Computed values

Task: estimate the LDA result for indium gallium phosphide (InGaP2) [P3m1, no. 156].
Answer: volume per atom 22 Å3/atom

Task: estimate the LDA result for indium phosphide [R-3m, no. 166] (remark: doubtful: the gap is so narrow that the bands may be inverted).
Answer: harmonic mean of the directional hole effective masses 0.064 mₑ
In experiments on InP (F-43m), the hole mass is 0.64 m_e (density-of-states).

Q: What does PBE+D3(BJ) give for V2SSe3 [P3m1, no. 156]?
A: The mass density is 5.525 g cm⁻³, the mean nearest-neighbour distance is 2.435 Å, the unit-cell parameter a is 3.256 Å, the length of lattice vector c is 12.14 Å and the average distance from the V site to its 6 nearest neighbors is 2.448 Å.

Task: estimate the PBEsol result for magnesium zinc oxide (MgZnO2) [P-4m2, no. 115].
Answer: unit-cell parameter a 3.252 Å, length of lattice vector c 4.482 Å, mass density 4.264 g cm⁻³, mean nearest-neighbour distance 1.971 Å, min. Mg–1NN distance 1.967 Å and longest Mg–X distance (X = first-shell neighbor) 1.967 Å